* bare W(110), surface W atom (bonded to H and 10 W, and to 2 C and Ru of the adsorbate; 0.3 Å above the adsorbate-free surface's top heavy atom) beside intact adsorbed RuCpEt(CO)2, coverage 0.88 per nm²: r²SCAN on r²SCAN+rVV10 geometries ground-state Bader charge of W 0.51 e, Q_Bader of W (final state, incl. core-hole charge) -0.05 e
* SiO2 on Si(001) under 1.5% biaxial compression, O atom (bonded to 2 Si at 1.60 to 1.71 Å with an angle of 140°; 3.0 Å from the defect's centre; 1.8 Å into the amorphous SiO2 from the interface) at interstitial O (charge -1; spin moment 1 μB; 4.1 Å into the amorphous SiO2 from the interface) in a stack: PBEsol ΔSCF on HSE06 geometries (remark: atoms' shifts narrowly missed their lab check; one small model of the interface; the mean of any spin-split line; includes a wider rearrangement of the stack; atoms move off their sites; a lower structure may be missing; not converged with the cell's size) O 1s CLS vs. mean BE inside defect-free a-SiO2 -1.94 eV
* Ge-doped ZnO (P63mc, 2.78% of Zn sites substituted, 1.2×10²¹ cm⁻³), periodic doping, neutral charge state, lattice vectors held at pristine r2SCAN values, 3m symmetry at the dopant, SOC off: DFT-r2SCAN (remark: the same calculation in HSE06 missed its lab check; another form is close in energy, and other methods may prefer it) optical (conductivity) effective mass of electrons 0.574 m_0, Drude plasma frequency 2.38 eV
* product complex of the gas-phase abstraction TaH3Cp2 + Cl → TaH2Cp2 + HCl, 2S+1 = 2: ωB97M-V//ωB97X-D3(BJ) (remark: not checked against measurements; strong spin-orbit coupling is left out) H_rel (298 K, separated reactants as zero) -202.7 kJ mol⁻¹
* regular Ge-Si bond adjacent to the SiO2/Ge(001) interface, z = 0.2 Å into a-SiO2 (z = 0 at interface 2), bonding neighbors: 2 Ge, 1 O, 1 Si: HISS (remark: one site in one model; shallow levels aren't counted; a lower state of another sort isn't counted) equilibrium charge state for any Fermi level position in the Ge gap 0.00 e
* AbA CaC AbA BcB AbA BcB-stacked 6-layer WS2, stacking written from the bottom layer up, anion sites capitalized: HSE06 on r²SCAN+rVV10 geometries (remark: not checked against measurements) computed band gap E_g 1.64 eV
* initially unpassivated, dimerized germanium (100) in the buckled p(2×2) structure, after adsorbing 7.8 iodine atoms per nm², 1.28 nm² surface cell: r²SCAN+rVV10 (remark: a rebuilt layer, which a real surface needn't reach) q_Ge from Bader analysis before modification, averaged over surface Ge that will bond to 1 added I -0.01 e, ⟨q_Bader⟩ after modification, surface Ge coordinated by 1 added I 0.19 e, d_bb(Ge–Ge), mean over intact back bonds, before modification, surface Ge bonded to 1 added I 2.486 angstrom, avg. Ge-Ge back bond length, modified surface, intact bonds, surface Ge with 1 added I 2.484 angstrom
* adsorbed CHCHCHCC splitting into adsorbed CHCHCH and C2 on the η2-CuAl(001) slab (Al/Cu-terminated, axes b < c < a): RPBE//rev-vdW-DF2 (remark: not checked against measurements; the surface itself rearranges) reaction energy relative to isolated adsorbed species, without coadsorbate interactions 0.16 eV
* HfO2 (Pca2_1), pair made of interstitial H and La incorporated on the Hf sublattice, charge -1, spin 1/2, about C1 symmetry, nucleus: O with 2 Hf at 2.00 to 2.03 Å and 1 La at 2.40 Å, 2.47 Å from the atom with the most spin: DFT-HSE06 (remark: this charge is never the stable one; the electron may be partly the host's own) smallest-magnitude principal value of the ¹⁷O hyperfine tensor -2.88 MHz, oxygen-17 hyperfine interaction tensor eigenvalue with the middle absolute value -3.06 MHz, largest-magnitude principal value of the ¹⁷O hyperfine tensor -20.8 MHz, core-polarization contribution to the ¹⁷O isotropic hyperfine coupling constant 4.55 MHz
* F-terminated α-Al2O3(0001) (15.3 F/nm²), ligand transfer F* + SiCl(CH3)3 → Cl* + SiF(CH3)3, which hands Cl to a top Al atom (originally bonded to 3 O and 3 F), 1.37 nm² surface cell: ωB97M-V//r²SCAN+rVV10 (remark: not checked against measurements; a surface atom is also pulled from its site) reaction energy from the separated reactants to the adsorbed products, before desorption 1.37 eV
* initially bare (110)-oriented rutile GeO2 after a surface uptake of 2.8 × 10¹⁴ HCl/cm², 1.07 nm² surface cell: HSE06//r²SCAN+rVV10 (remark: sensitive to the slab's thickness) shift of the vacuum level from the unmodified surface, relative to the potential deep in the slab -0.26 eV
* amorphous Ga-Zn oxide (Ga:Zn = 5:1), O atom (neighbours Ga at 1.81 Å (which has 4 O), Ga at 1.93 Å (5 O), Ga at 1.95 Å (5 O)), defect-free, quenched sample 2, 1 eV broadening, energy scale calibrated to ZnO's measured peak: r²SCAN with a full core hole (remark: such values missed their lab check; a learned potential made the glass) onset energy of the oxygen K-edge NEXAFS spectrum at the 0.25 Mb level 532.80 eV, centre of gravity of the oxygen K-edge X-ray absorption spectrum over 528–548 eV 539.00 eV, energy of the 1st of 4 peaks in the oxygen K-edge X-ray absorption spectrum 534.5 eV, O K-edge absorption peak energy (2nd of 4 peaks) 537.9 eV, E_peak (O K-edge absorption, peak 3 of 4) 540.8 eV, X-ray absorption peak energy E_p (O K edge, 4th of 4 peaks) 546.7 eV